Simulation summary

Task: estimate the r2SCAN result for Sr<sub>2</sub>Ti<sub>2</sub>O<sub>5</sub> in Pmmm (fixed Ba<sub>2</sub>Ti<sub>2</sub>O<sub>5</sub> cell).
Answer: electronic density of states near the Fermi level (within about 0.2 eV) 0.283 states/eV per atom and largest atomic spin magnetic moment 0.324 Bohr magnetons

Task: estimate the r2SCAN+rVV10 result for SnPSe in Pnna (-2% (001) biaxial strain).
Answer: harmonic mean of the directional hole effective masses 0.558 mₑ, strain energy per atom 5.823 meV per atom and average in-plane stress (σ<sub>xx</sub> + σ<sub>yy</sub>)/2 (tensile > 0) -1.694 GPa

Task: estimate the BEEF-vdW result for Co<sub>5</sub>Cu<sub>2</sub>Ag<sub>7</sub> in P4/mmm (remark: doubtful: it includes the strain energy of another functional's geometry).
Answer: ΔE<sub>f</sub> 0.42 eV per atom

Q: What does SCAN+rVV10 give for TaVSn<sub>2</sub>Se<sub>8</sub> in P-1?
A: The net magnetic moment μ is 0.15 μB per atom.